LDA run on PdNi6 (space group No. 166), (11-20)-oriented surface, 5.0 Å thick finished: work function Φ = 4.7 eV
GGA-PBEsol run on Y2CuO4 (space group Cmce), (110) surface, 4.9 Å film finished: work function Φ = 3.8 eV
HSE run on Hf4RhPd (space group No. 65), (1 0 0)-oriented surface, 4.6 Å thick finished: work function Φ = 3.8 eV
r²SCAN run on MgOsO4 (space group No. 65), (0 1 0)-oriented surface, 9.7 Å thick finished: work function Φ = 5.9 eV
GGA-PBEsol run on Pd6SnTe2 (space group I4mm), (100) surface, 8.0 Å film finished: work function Φ = 4.7 eV
HSE run on RuCo3 (space group P-3m1), (10-10) surface, 4.4 Å film finished: work function Φ = 4.6 eV
r²SCAN run on UFeSi (space group No. 62), (0 1 0)-oriented surface, 5.8 Å thick finished: work function Φ = 4.0 eV
r²SCAN run on hcp tin (space group No. 194), (0001)-oriented surface, 10.6 Å thick finished: work function Φ = 4.2 eV; vs experiment: Sn (white tin, I41/amd): work function = 4.4 eV
LDA run on Y3AuAl3Si2 (space group No. 189), (10-10)-oriented surface, 17.9 Å thick finished: work function Φ = 3.1 eV
HSE03 run on BaCaPt (space group P4/nmm), (100) surface, 4.7 Å film finished: work function Φ = 2.3 eV
HSE12 run on HfCu4Zn4 (space group No. 139), (1 1 0)-oriented surface, 11.9 Å thick finished: work function Φ = 4.4 eV
GGA-PBEsol run on Ba2PdSn6 (space group No. 164), (10-10)-oriented surface, 17.8 Å thick finished: work function Φ = 3.0 eV
EV93 run on Zr2CoGa3 (space group No. 194), (10-10)-oriented surface, 13.5 Å thick finished: work function Φ = 3.2 eV
r²SCAN run on Ir3CuZn4 (space group No. 139), (1 0 0)-oriented surface, 8.4 Å thick finished: work function Φ = 4.8 eV
HSE run on HfW3C4 (space group No. 12), (0 1 0)-oriented surface, 7.8 Å thick finished: work function Φ = 4.1 eV
HSE run on La2SbSe (space group No. 166), (11-20)-oriented surface, 6.6 Å thick finished: work function Φ = 3.1 eV